Computed values

1. Ni6BSi2 [No. 157], point defect V_Ni[0] (12-fold site), 27-atom simulation cell, with respect to the elemental phases: PET-OMat-S (machine-learned potential) defect formation enthalpy ΔHf 1.62 eV
2. SrPtZn [P-62m]: r2SCAN+SOC DOS within ~0.2 eV of EF 0.260 states/eV per atom
3. NbS2H [No. 160], isolated sheet, 3 ML: mTASK (remark: doubtful) electron affinity χ 3.89 eV
4. In3Ga21Te10Br2S12 [No. 143], long dopant–dopant distance: rVV10 minimum Br–Br separation 6.742 Å
5. Ti2TaWCo8Ni4 [Fmm2]: PET-OMat-S (machine-learned potential) shear modulus (VRH average) 115.6 GPa, Young's modulus (Voigt–Reuss–Hill average) 293.6 GPa, frequency of the highest optical mode at Γ in the computed cell 284.5 cm-1, formation energy referenced to the Pmm2 phases of TiTaCo4Ni2 and TiWCo4Ni2 -1.529 meV per atom, Poisson's ratio (Voigt–Reuss–Hill average) 0.270, speed of sound (longitudinal, polycrystalline) 5.952 km s⁻¹
6. LiMoS2 [P-1], Se substituting for S (site 3 of 4), 1 in 24: HSE (remark: doubtful: the cell isn't fully relaxed) theoretical widest band gap in the vicinity of the Fermi level 1.580 eV, theoretical E_LUMO − E_HOMO 1.580 eV
7. Sr2Ca2Bi2S [I4/mmm], (100) surface, 12.9 Å film: GGA-PBEsol surface energy γ 0.63 J/m^2
8. FeRh2Co [No. 119], (100)-oriented surface, 7.3 Å thick: r²SCAN theoretical Eg 0.00 eV